Al8P3As5 (space group Cm), Cm order with 46% unlike pairs by PET-MAD-S 1.6 (machine-learned potential) -> shear modulus (Hill average) 42.29 GPa, Young's modulus (Hill average) 106.0 GPa, Poisson's ratio (Hill average) 0.253, Vickers hardness (empirical estimate) 6.386 GPa, longitudinal speed of sound in a polycrystal 6.301 km/s, transverse speed of sound in a polycrystal 3.622 km/s
PdNiGeSi (space group No. 6), +2.4% uniaxial strain along [100] by r2SCAN -> density of states within about 0.2 eV of the Fermi level 0.289 states/eV per atom